First-principles data

Crystal	Symmetry	System	Theory	Remark	Result
Ta2W2S7Te	P3m1	P substituting for S (site 5 of 7), 1 in 21	r2SCAN+D3(BJ)	doubtful	lattice constant c 24.98 Å
Cr2Se3	P-31c	point defect Co_Cr (site 2 of 3), 1-in-16 replacement	r²SCAN	doubtful: the run may have ended in a false, metastable or unconverged electronic or spin state	lattice constant c 11.65 Å; mean distance from the doped site to its 6 nearest neighbours 2.478 Å; change in volume per atom -1.510 %
beta-V2O5	P21/m	Ni substituting for V (4-fold site), 1 in 8	r2SCAN+D3(BJ)	doubtful: two programs disagree under rVV10	lattice constant c 7.083 Å
Cu4Al3	R-3	point defect Zn_Cu (next to 7 Al and 7 Cu), doped with 12.5% zinc	PBEsol	-	lattice constant c 5.163 Å; mean distance from the doped site to its 14 nearest neighbours 2.769 Å; change in volume per atom 3.028 %
BZrN2Cl	I-4m2	point defect S_N, 1-in-10 replacement	r²SCAN	-	lattice constant c 8.968 Å; mean distance from the doped site to its nearest neighbour 1.703 Å; change in volume per atom 5.994 %
LiIrF6	R-3	Ca substituting for Li, 1 in 4	r²SCAN	-	lattice constant c 14.09 Å; mean distance from the doped site to its 6 nearest neighbours 2.230 Å; change in volume per atom 7.068 %
PtSSe	P-3m1	-	r2SCAN+D3(BJ)	doubtful	lattice constant c 20.74 Å
SrMg2N2	P4mm	point defect Cu_Mg, doped with 25% copper	r²SCAN	-	lattice constant c 5.689 Å; mean distance from the doped site to its 4 nearest neighbours 2.136 Å; change in volume per atom -1.939 %
Sn5S9Se	P3m1	In substituting for Sn (site 5 of 5), 1 in 15	r2SCAN+D3(BJ)	doubtful	lattice constant c 29.85 Å
LaNbO4	I41/a	Hf substituting for Nb, 25% Hf	r²SCAN	doubtful: two programs disagree under PBEsol	lattice constant c 11.54 Å; mean distance from the doped site to its 4 nearest neighbours 1.980 Å; change in volume per atom 0.194 %
CsNa2Ag3P2	C2/m	-	r²SCAN	-	lattice constant c 7.576 Å; density 4.739 g/cm³; mean distance to the nearest neighbour 2.775 Å; mean distance from Cs to its 18 nearest neighbours 3.725 Å
MgB2F8	C2/m	-	r2SCAN+D3(BJ)	doubtful	lattice constant c 5.563 Å; mean spacing of the layers 5.563 Å
CaZr2Ir2	Fmmm	-	r²SCAN	-	lattice constant c 11.03 Å; density 8.977 g/cm³; mean distance to the nearest neighbour 2.793 Å; mean distance from Zr to its 4 nearest neighbours 2.695 Å
YSi2	P6/mmm	point defect Ir_Si, doped with 3.12% iridium	r²SCAN	-	lattice constant c 4.010 Å; mean distance from the doped site to its 3 nearest neighbours 2.298 Å; change in volume per atom -0.202 %
H8N2IBr	P4mm	-	HSE06+D3	doubtful: two programs disagree under rev-vdW-DF2	lattice constant c 4.334 Å
Ti5Se4	I4/m	point defect La_Ti (7-fold site), doped with 10% lanthanum	r²SCAN	-	lattice constant c 3.576 Å; mean distance from the doped site to its 7 nearest neighbours 3.020 Å; change in volume per atom 11.88 %
CsScHgF6	P312	O substituting for F, 16.7% O	HSE06	-	lattice constant c 6.301 Å
cinnabar-type HgSe	-	point defect B_Hg, doped with 8.33% boron	r2SCAN+D3(BJ)	-	lattice constant c 9.738 Å; mean distance from the doped site to its 2 nearest neighbours 2.076 Å; change in volume per atom -4.356 %
Mg4In3	P63/m	Si substituting for In, 16.7% Si	r²SCAN	-	lattice constant c 5.160 Å; mean distance from the doped site to its 12 nearest neighbours 3.175 Å; change in volume per atom -2.336 %
HgSnS	P3m1	-	r²SCAN	doubtful	lattice constant c 5.628 Å
In3GaTeSe3	R3m	Sn substituting for Ga, 1 in 4	r2SCAN+D3(BJ)	doubtful	lattice constant c 50.58 Å
Te4O9	R-3, No. 148	gold incorporated on the tellurium sublattice (6-fold site), 1-in-8 replacement	r2SCAN+D3(BJ)	-	lattice constant c 14.31 Å
TiIrGa5	P4/mmm	point defect Si_Ga (11-fold site), doped with 20% silicon	r²SCAN	-	lattice constant c 6.406 Å; mean distance from the doped site to its 11 nearest neighbours 2.762 Å; change in volume per atom -1.465 %
Pt5Se8Te2	P-3m1	-	r2SCAN+D3(BJ)	doubtful	lattice constant c 25.82 Å
ZnBi2MnO6	R3	Al substituting for Zn, 1 in 4	HSE06	-	lattice constant c 13.99 Å; mean distance from the doped site to its 6 nearest neighbours 1.970 Å; change in volume per atom 2.153 %
Ni5Sb2	P-1	point defect Au_Ni (site 3 of 4), 1-in-20 replacement	r²SCAN	doubtful: a label or description may not fit the structure that was computed	lattice constant c 7.063 Å
Sr2RhNi3Sb4	C222	point defect Pd_Ni (4-fold site), 1-in-9 replacement	r²SCAN	-	lattice constant c 10.21 Å; mean distance from the doped site to its 4 nearest neighbours 2.743 Å; change in volume per atom 0.706 %
Cu5Hg2Al	Fmmm	-	r²SCAN	-	lattice constant c 12.56 Å; density 10.96 g/cm³; mean distance to the nearest neighbour 2.571 Å; mean distance from Al to its 8 nearest neighbours 2.506 Å
BaNi3Ga2	P-1	point defect Sr_Ba, 1-in-4 replacement	r²SCAN	doubtful: the cells may differ in a second way, such as a distortion that only some of them made, so their differences needn't come from the stated change	lattice constant c 8.078 Å
Hf3Au4	I4/mmm	-	r²SCAN	doubtful	lattice constant c 21.44 Å; mean distance to the nearest neighbour 2.873 Å
KIBr2	R-3m	Cl substituting for Br, 1 in 14	r²SCAN	doubtful	lattice constant c 24.58 Å
MnAu5Al	P4/mmm	-	PBEsol	-	lattice constant c 6.971 Å; density 14.76 g/cm³; mean distance from Al to its 8 nearest neighbours 2.578 Å